Calculated properties

hybrid DFT (HSE06) predicts that AcNbO4 [Pnma] has a net magnetization of 0.00 μB/atom.

DFT (r2SCAN) predicts that CuInZrSeS2 [Cmcm] has a mass density of 5.11 g/cm3, a decomposition energy (negative if stable) of 82 meV per atom and a crystal binding energy relative to isolated atoms of 4.45 eV per atom.

HSE06+D3 predicts that copper gallium oxide [I-42d] has a calculated Eg of 0.53 eV. As measured, CuGaO2 (phase not stated) has an optical gap of 3.6 eV (direct absorption edge, at F and L points).

r2SCAN+U predicts that TiWO2(PO4)2 [P2_1] has a shear modulus of 58 GPa and a Young's modulus of elasticity of 132 GPa.

DFT (r2SCAN) predicts that Co4TlAs12 [Im-3] has a mass density of 7.72 g/cm3, a crystal binding energy relative to isolated atoms of 3.46 eV per atom and a DOS(EF) of 0.438 per eV per atom.

DFT (r2SCAN) predicts that the (131) face of ZrSn2 [Fddd] has an E_vac − EF of 4.16 eV.

DFT (r2SCAN) gives the (131) face of TiWB3 [Cmcm] a surface energy per unit area of 2.72 J m⁻².

r2SCAN+rVV10 gives Ag2CdSnSe2S2 [Pc] a mass density of 5.39 g/cm3, a decomposition energy (negative if stable) of 16 meV per atom and a crystal binding energy relative to isolated atoms of 3.25 eV per atom.

hybrid DFT (HSE06) gives Bi2Si3O9 [P63/m] a calculated Eg^dir of 5.09 eV and a calculated band-gap energy (incl. SOC) of 4.79 eV.

DFT (r2SCAN) gives UZr7B16 [P6/mmm] a shear modulus of 209 GPa and a Young's modulus of elasticity of 482 GPa.

DFT (r2SCAN) predicts that Co2HfGe [P6_3/mmc] has a formation energy per atom of -0.38 eV per atom.

DFT (r2SCAN) gives the (110) face of Cu2ZnSiO4 [I-42d] a surface energy per unit area of 1.15 J m⁻².